Simulation summary

zircon-type YAsO4 (I41/amd), on the r2SCAN structure by PBE0 -> calculated direct band gap 6.87 eV
B1 barium monoselenide, on the r2SCAN+rVV10 structure by r2SCAN0 -> calculated direct band gap 3.95 eV [measured: smallest direct gap 3.66 eV (NaCl structure, 2 K, at X)]
silver(I) chromate (Pnma), on the r2SCAN structure by G0W0@r2SCAN -> calculated direct band gap 2.46 eV
K2CuNbS4 (Fddd), on the r2SCAN+rVV10 structure by an optimally tuned hybrid with spin-orbit coupling -> calculated direct band gap 3.88 eV